Computed values

fourth transition state in the aqueous cleavage of the V-O bond of VO(OH)2-OVO(OH)2 (a cluster model of V2O5) by H2O2 (keeping its O-O bond), 3 further explicit waters, etchant at 1 mol/L, a path on which the metal first binds the new group; at this point: V-O breaks
functional: ωB97M-V/SMD//B3LYP-D4
Wiberg bond index (WBI) for the V-O bond to the departing group: 0.03
intrinsic atomic orbital (IAO) charge on the V center: 1.41 e
IAO partial charge of the leaving oxygen atom: -0.74 e

hydroxylated wurtzite ZnO(0001) (5.6 bridging OH/nm²), O atom (bonded to C, and to Zn of the surface; accepting an H bond from O) of intact adsorbed HCOOH, surface coverage 0.92 nm⁻²
functional: r²SCAN on r²SCAN+rVV10 geometries
remark: the slab has an unscreened polarization field; at best metastable, as a reacted form is lower; a bond of the surface opens
Bader charge on O in the ground state: -1.29 e
Bader charge on core-ionised O, counting the hole's positive charge: -0.73 e
core-hole-induced increase in the adsorbate's Bader electron count (overestimates CT): 0.32

a-Ta3N5, one He atom, at one cell's bottleneck, in a ring of 5 Ta and 5 N atoms, centred 1.65 Å from the nearest atom of the undisturbed glass, closest contact He to Ta 2.02 Å
functional: r²SCAN+rVV10
remark: not checked against measurements; a learned potential made the glass; bonds of the glass change
percolation barrier for permeation through the glass, measured from the free gas: 1.77 eV
ETS − E_min for diffusion (TS: highest point of the easiest path through the glass, min: lowest-energy site): 1.65 eV
ZPE correction to the activation energy of permeation: 0.09 eV

surface reaction CH3CH2I* → CH3CHI* + H* over Ru(0001) at a Me-amd coverage of 3.1 per nm², 1.59 nm² cell, Me-amd: N,N'-dimethylacetamidinate
functional: rev-vdW-DF2
remark: the barrier may be too high, as the path starts above the reactants' lowest state; further bonds break past the saddle
C–H distance in the transition state, breaking bond: 1.45 Å
rigid-slab imaginary frequency at the first-order saddle point, given as a positive number: 1007 1/cm
net Bader charge on the adsorbate in the activated complex: -0.23 e
ZPE correction to Ea,fwd: -0.12 eV

amorphous Ga-Zn-O with Ga:Zn = 5:1, Ga atom (bonded to 4 O; to 5 O without the defect; 3.77 Å from the defect) at an O vacancy (charge 0; the missing O was bonded to 3 Ga; nearest metals Ga at 1.5 Å, Ga at 1.8 Å, Ga at 2.4 Å, Zn at 3.2 Å and Ga at 3.5 Å)
functional: HSE06 on r²SCAN geometries
remark: such values missed their lab check; a learned potential made the glass
nuclear quadrupole coupling constant C_Q of ⁷¹Ga: 23.8 MHz

amorphous In-Ga-Zn oxide (In:Ga:Zn = 2:3:1), Ga atom (with a share of the trapped electrons; neighbours O at 1.84, 1.88 and 1.89 Å; nearest metal In at 2.63 Å; 4.05 Å from the defect) at interstitial H (charge -1; as a hydroxyl; nearest metals Zn at 2.3 Å, Zn at 2.4 Å, Ga at 2.5 Å, Ga at 2.6 Å and Zn at 2.7 Å)
functional: LAK on r²SCAN geometries
remark: such values missed their lab check; a learned potential made the glass; metals trap two of the electrons, and in HSE06 such forms are almost never as stable as charge +1
nuclear quadrupole coupling constant C_Q of ⁷¹Ga: -15.8 MHz
electric field gradient asymmetry parameter: 0.12

amorphous indium gallium zinc oxide with an atomic ratio of In:Ga:Zn = 3:2:1, Zn atom (with a share of the trapped electrons; neighbours O at 1.94, 2.00 and 2.19 Å; nearest metal Ga at 2.53 Å; 1.48 Å from the defect) at an O vacancy (charge 0; the missing O was bonded to 1 In, 1 Ga and 1 Zn; nearest metals Zn at 1.5 Å, Ga at 1.7 Å, In at 2.5 Å, In at 3.1 Å and Ga at 3.4 Å)
functional: r2SCAN
remark: a learned potential made the glass
sphere-projected s population difference for the same atom (defective minus defect-free): 0.07

Ge(111), with one H on each top Ge atom, etch step (*Ge)SiF3 + HF(g) → *GeH + SiF4(g) (HF breaking the last Si-Ge back bond), 1.25 nm² cell
functional: r²SCAN+rVV10
remark: its k-points omit Γ, so the gap may be too wide
vacuum-referenced highest occupied eigenvalue of the slab prior to the step: -5.08 eV
E_LUMO − E_vac of the slab before reaction: -3.59 eV
slab HOMO energy vs. vacuum after reaction, with any gas-phase product removed: -4.69 eV

Zn2SnO4 (P4122) with Hf on 3.12% of the Zn sites (7.7×10²⁰ cm⁻³), periodic array of neutral dopants, site beside 6 O, at the undoped r2SCAN lattice, no spin-orbit coupling
functional: TASK on r²SCAN geometries
remark: not checked against measurements
Fermi level relative to the conduction band minimum in the rigid-band model of the undoped host with the same number of electrons: 1.286 eV
Fermi-level DOS of the undoped crystal in the rigid-band approximation (RBA) at the same electron density n: 2.3e+21 per eV per cm³

amorphous indium gallium zinc oxide with an atomic ratio of In:Ga:Zn = 5:1:3, O atom (neighbours Zn at 1.98 Å (which has 5 O), In at 2.13 Å (6 O), In at 2.20 Å (4 O), In at 2.23 Å (6 O); 3.9 Å from the defect) at an O vacancy holding one H (charge -1; as H on metal; the missing O was bonded to 4 In; nearest metals In at 1.8 Å, In at 1.9 Å, In at 2.1 Å, In at 2.8 Å and Ga at 3.7 Å)
functional: HSE06 ΔSCF on r²SCAN geometries
remark: not checked against measurements; a learned potential made the glass; it may ionize in a larger cell; metals trap two of the electrons, and in HSE06 such forms are almost never as stable as charge +1; without the cell's charged background, about 0.2 eV higher per unit of positive charge
EB(O 1s) − ⟨EB(O 1s, defect-free film)⟩: -0.38 eV

amorphous indium gallium zinc oxide with an atomic ratio of In:Ga:Zn = 2:1:3, O atom (bonded to 1 In and 3 Zn at 2.02 to 2.26 Å), quenched sample no. 5, free of defects
functional: HSE06 on r²SCAN geometries
remark: such values missed their lab check; a learned potential made the glass
C_Q (e²qQ/h) of ¹⁷O: 2.57 MHz

non-polar orthorhombic (Pbcn) HfO2 with Sr on 3.12% of the cation sites, compensating vacancies on 1.56% of the O sites and uncompensated vacancies on 1.56% of the O sites, stress-free, one quasi-random Hf31SrO62 cell
functional: r2SCAN
remark: not checked against measurements
shortest edge length of the pseudo-cubic unit cell: 4.921 Å
intermediate axis length of the pseudocubic unit cell: 5.227 Å
longest pseudocubic lattice parameter: 5.727 Å

gas-phase reaction RuH2(PF3)4 → Ru(PF3)4 + H2
functional: a collision-limit estimate on CCSD(T)//PBE0-D3(BJ) with Lindemann falloff
remark: not checked against measurements
log10 of the upper limit to the rate constant in s⁻¹ at 300 °C in 100 Pa of N2: 1.9

anatase-based superlattice with TiO2 and SnO2 layers parallel to the (001) plane, 2+1 cation planes per period, relaxed, I41/amd, ideal anatase axes a ≤ b, single-domain at 0 K, no strain relaxation under field
functional: PBEsol
remark: the same calculation in r2SCAN+rVV10 missed its lab check
cross-plane relative permittivity εr between applied fields of ±1 MV/cm: 16.7
electric-field-induced polarisation along the stacking direction at 1 MV/cm: 1.39 μC/cm²
stored energy density at an out-of-plane field of 1 MV/cm: 0.70 J/cm³

InGaZnO4 (amorphous, 6.9 surface OH per nm²), Si atom (bonded to 2 H and 2 N, and to O of the surface) of intact adsorbed SiH2(NHtBu)2, surface coverage 0.43 nm⁻²
functional: r²SCAN ΔSCF on r²SCAN+rVV10 geometries
remark: its lab check passed, but had no case like this; one small patch, and a learned potential made the glass; the surface is metastable, as it has a lower form; a bond of the surface opens
Si 2p3/2 BE (vs. E_vac of the adsorbate-free surface, one-point calibration to experiment): 105.47 eV

amorphous Ga-Zn-O with Ga:Zn = 2:1, Zn atom (neighbours O at 1.95, 1.97, 2.06 and 2.12 Å; nearest metal Ga at 2.84 Å; 3.94 Å from the defect) at an O vacancy (charge +2; the missing O was bonded to 3 Ga; nearest metals Ga at 2.5 Å, Ga at 3.3 Å, Zn at 3.3 Å, Zn at 3.4 Å and Ga at 3.5 Å)
functional: HSE06 on r²SCAN geometries
remark: such values missed their lab check; a learned potential made the glass; includes a lasting rearrangement of the glass
⁶⁷Zn quadrupolar coupling constant C_Q: -21.4 MHz
electric field gradient asymmetry parameter: 0.82

monoclinic (P21/c) Hf0.5Zr0.5O2 with Y on 6.25% of the cation sites and H on 3.12% of the anion sites, stress-free, one quasi-random Hf15Zr15Y2O62H2 cell
functional: r²SCAN+rVV10
calculated density: 7.740 g/cm3
effective polar vibrational mode frequency: 355 1/cm

COOH adsorbed on Rh(211) precovered with 1.7 acac per nm², 1.78 nm² cell, acac: acetylacetonate
functional: rev-vdW-DF2
remark: this method missed its lab check on clean surfaces; the clean surface's cell may differ in width
shift in adsorption energy vs. the clean surface (positive if weaker): -0.32 eV

the reaction cyclo[C(CH2CH3)(O)CHCCCH]* → CH3CH2C(O)CHCCCH* on Ir(100)
functional: r²SCAN+rVV10//rev-vdW-DF2
remark: not checked against measurements
reaction energy for separately adsorbed reactants and products: -0.53 eV

4H-silicon carbide (space group P63mc), S atom occupying a C lattice site paired with N in an interstitial position (S_C–N_i), 4H phase, q = +1, C lattice site with 4 C–Si distances of 1.88–1.90 Å
functional: r2SCAN
remark: such values missed their lab check; the frozen core may make Si's shifts 10 to 20% too large
Si 2p initial-state CLS (binding-energy scale, perfect-crystal reference) of one atom at a distance of 3.8 Å from the defect centre: 0.23 eV

In at the Σ13 (431)[-111] symmetric tilt grain boundary in bcc Mo, one solute atom per 1.01 nm²
functional: RPBE
remark: only its sign in r2SCAN was checked against measurements
Rice-Wang strengthening energy per solute atom (positive = strengthening, negative = embrittling), solute in its most stable site on either fracture surface: -1.62 eV

fluorinated (001) surface of monoclinic HfO2 with a bridging F coverage of 7.6 nm⁻², surface Hf atom (bonded to 4 O and 2 F, and to N of the adsorbate; 1.0 Å below the adsorbate-free surface's top heavy atom) beside intact adsorbed pyridine, surface coverage 0.95 nm⁻²
functional: r²SCAN on r²SCAN+rVV10 geometries
remark: one of several forms of this termination; the surface is metastable, as it has a lower form
Bader charge on Hf in the ground state: 2.66 e
Bader charge on core-ionised Hf, counting the hole's positive charge: 2.82 e

amorphous Ga-Zn-O with Ga:Zn = 1:2, Ga atom (with a share of the trapped electrons; neighbours O at 1.89, 1.96 and 1.97 Å; nearest metal Zn at 2.41 Å; 5.71 Å from the defect) at interstitial H (charge -1; as a hydroxyl; nearest metals Zn at 2.2 Å, Zn at 2.4 Å, Zn at 2.4 Å, Zn at 2.5 Å and Zn at 2.6 Å)
functional: LAK ΔSCF on r²SCAN geometries
remark: not checked against measurements; a learned potential made the glass; metals trap two of the electrons, and in HSE06 such forms are almost never as stable as charge +1; includes a lasting rearrangement of the glass; without the cell's charged background, about 0.2 eV higher per unit of positive charge
EB(Ga 2p) − ⟨EB(Ga 2p, defect-free film)⟩: -0.45 eV

Si–O bond cleavage in Si(OH)3-OSiH3 (a cluster model of SiO2) by OH⁻ in aqueous solution, 6 additional explicit water molecules, 1 M etchant, associative mechanism
functional: ωB97M-V/SMD//B3LYP-D4
remark: this method missed its lab check
Gibbs free energy barrier at 25 °C (largest rise from the reactants or any preceding minimum): 55.9 kJ mol⁻¹
log10(k_Eyring/s⁻¹) per bond at 25 °C with 1 mol/L etchant: 3.0
common logarithm of the per-bond second-order rate constant k2 in L mol⁻¹ s⁻¹ (Eyring theory, 25 °C, infinite dilution): 6.5